Computed values

gaseous Sb(NMe2)3 (name: tris(dimethylamido)antimony) was studied in ωB97X-D3(BJ), where its shortest Sb-N distance (center to ligand) equals 2.010 Å, its longest Sb-N distance (center to ligand) equals 2.026 Å, its smallest N-Sb-N angle equals 92 degrees and its largest N-Sb-N angle equals 106 degrees. Within r2SCAN, an O atom (bonded to 2 In, 1 Ga and 1 Zn; 3.10 Å from the defect) at an O vacancy holding two H (charge 0; as two H on metals; the missing O was bonded to 3 In; nearest metals In at 2.1 Å, In at 2.1 Å, In at 2.1 Å, Ga at 3.2 Å and Zn at 3.7 Å) in In-Ga-Zn oxide (amorphous, 1:2:1 metal atomic ratio) (remark: not checked against measurements; a learned potential made the glass; with the core hole its sign may differ) is found to have an initial-state O 1s binding-energy shift (relative to its element's mean in the defect-free film) of 0.02 eV and an initial-state O 1s binding-energy shift (relative to the same atom without the defect) of -0.07 eV. the splitting of surface-bound CHNH2 into surface-bound CNH2 and one hydrogen adatom on the nickel/silicon-terminated (010) face of NiSi (b the shortest axis, c the longest) was studied in rev-vdW-DF2 (remark: not checked against measurements), where its reaction energy (each species adsorbed separately) equals 0.29 eV. gaseous RhI2 (name: rhodium diiodide) was studied in B2GP-PLYP-D3(BJ)//ωB97X-D3(BJ) (remark: not checked against measurements; probably a little low, as the bonds to iodine come out too short), where its anion vertical detachment energy equals 3.70 eV. Within HSE06, a zinc dopant on a germanium site in rutile GeO2 (ground-state configuration in each charge state) (remark: the supercell may bias an open shell's anisotropy; not checked against measurements) is found to have a lowest principal value of the elastic dipole (positive if it expands the crystal) (charge -1, Fermi level at the valence band top) of 5.1 eV, a middle principal value of the elastic dipole (positive if it expands the crystal) (charge -1, Fermi level at the valence band top) of 6.9 eV and a highest principal value of the elastic dipole (positive if it expands the crystal) (charge -1, Fermi level at the valence band top) of 13.1 eV. Within scalar-relativistic MP2, a single gas-phase pair of neutral Ru and Lu atoms (lowest-energy electronic solution found, head-on encounter, energy as E_CM) (remark: not checked against measurements) is found to have a distance of closest approach (at 100 eV) of 1.132 Å and a distance of closest approach (at 300 eV) of 0.927 Å. the reaction Ir(EtCp)* + O* → Ir(cyclo[C(CHCH3)CHCHCHCH])* + OH* on Ir(111) was studied in harmonic transition-state theory on rev-vdW-DF2 (remark: this method missed its lab check on barriers), where its log10 of the forward rate constant in s⁻¹ (200 °C, per site at unit coverages) equals 1.4, its log10 of the forward rate constant in s⁻¹ (300 °C, per site at unit coverages) equals 3.4, its log10 of the forward rate constant in s⁻¹ (400 °C, per site at unit coverages) equals 4.8 and its log10 of the backward rate constant in s⁻¹ (300 °C, per site at unit coverages) equals 7.6. B–F bond rupture in [B(OH)F2-F]⁻ on reaction with OH⁻ under aqueous conditions (3 more waters included explicitly, 1 mol dm⁻³ etchant, proceeds dissociatively) was studied in r2SCAN-D4/SMD//B3LYP-D4 (remark: this method missed its lab check; continuum solvation is poor at so high a charge), where its Gibbs energy of the reactant complex relative to the separated reactants (25 °C) equals 26.6 kJ/mol, its Gibbs energy of the first transition state relative to the separated reactants (B-F breaks, 25 °C) equals 75.1 kJ/mol, its Gibbs energy of the intermediate relative to the separated reactants (with the bond broken and nothing in its place, 25 °C) equals 60.7 kJ/mol, its Gibbs energy of the second transition state relative to the separated reactants (B-O forms, 25 °C) equals 76.6 kJ/mol and its Gibbs energy of the product complex relative to the separated reactants (25 °C) equals -7.7 kJ/mol.